DFT results

At the r2SCAN+rVV10 level, Si(OEt)4 adsorbed on bare W(110) (undissociated, 0.88 molecules/nm²) (remark: this method missed its lab check; partly dissociated, with a bond stretched by over 18%; at best metastable, as a reacted form is lower in r2SCAN+rVV10) shows an adsorption energy E_ads (negative = exothermic) of -2.68 eV.

At the HSE06 + one-dimensional multiphonon theory level, an interstitial Ag atom in monoclinic hafnium(IV) oxide (P21/c) (spin-polarized, total moment 1 μB at charge state +2 and 0 μB at charge state +1) (remark: one vibration describes it poorly; the host also self-traps holes; such values missed their lab check badly, and real capture can be far faster) shows a hole capture cross-section σp at 300 K via direct multiphonon emission, defect charge q = +1 before capture of 2.1e-17 cm², a hole capture cross-section σp at 150 K via direct multiphonon emission, defect charge q = +1 before capture of 3e-18 cm², a hole capture cross-section σp at 450 K via direct multiphonon emission, defect charge q = +1 before capture of 4.7e-17 cm², a hole capture coefficient Cp at 300 K by direct multiphonon capture, initial charge state +1 of 1.4e-10 cm³/s and an apparent activation energy Eσ for hole capture at charge +1, from the cross-section near 300 K of 0.06 eV.

At the harmonic transition-state theory on optB88-vdW//rev-vdW-DF2 level, the reaction Ti(NH2)(Cp)* + H* → Ti(NH2)* + CpH* on N/Ti-terminated TiN(100) (remark: the same calculation in rev-vdW-DF2 missed its lab check on barriers; only an estimate, as no saddle converged) shows a 300 °C reverse rate constant per site at unit coverages, log10(k/s⁻¹) of 12.1.

At the r2SCAN-D4/SMD//B3LYP-D4 level, the aqueous cleavage of the Zr-N bond of Zr(OH)3-NHZr(OH)3 (a cluster model of the oxidised surface of a nitride of Zr) by HF (3 further explicit waters, etchant at 1 mol/L, a path on which the metal first binds the new group) (remark: this method missed its lab check; the change with temperature is unreliable; rough, as its top isn't a saddle; the metal has fewer neighbors than in many solids, so may react far more easily than its film; the metal may hold too few waters; ωB97M-V's barriers on metals are below measured ones; forms with a further bridge, which can be much lower, were left out) shows a log10 k (Eyring, per bond, k in s⁻¹, 80 °C, 1 M etchant) of 6.0.

At the RPBE//r2SCAN+rVV10 level, the removal of one surface atom as SiF3(g) on clean p(2×2)-reconstructed Si(100) surface with asymmetric (buckled) dimers after uptake of 6.8 HF/nm² (periodic surface cell, 1.18 nm² in area) (remark: not checked against measurements; a rebuilt layer, which a real surface needn't reach; an upper bound) shows a removal energy at the easiest site found, with any ligands taken from the surface of 2.71 eV.

According to ωB97M-V//ωB97X-D3(BJ), the gas-phase dissociation B(CH2tBu)Cl2⁺ → BCl2 + CH2tBu⁺ (rearranged) (remark: not checked against measurements) has a ΔE of dissociation at 0 K of 0.98 eV.

According to PBE0-D3(BJ)//ωB97X-D3(BJ), the post-reaction complex in the gas-phase reaction of Al(CH3)3 with Si(OCH3)(OSiH3)3 to give Al(CH3O)(CH3)2 and Si(CH3)(OSiH3)3 (singlet; second reactant: a molecular model of a methoxy group; surface modeled: silica) (remark: not checked against measurements) has a H − H(separated reactants) at 298 K of -115.6 kJ/mol.

According to ωB97M-V//ωB97X-D3(BJ), the gas-phase dissociation Zr(MeCp)2(OMe)⁻ → Zr(MeCp)2 + OCH3⁻ (remark: not checked against measurements; more diffuse functions might bind the anion more) has a ΔE of dissociation at 0 K of 3.42 eV.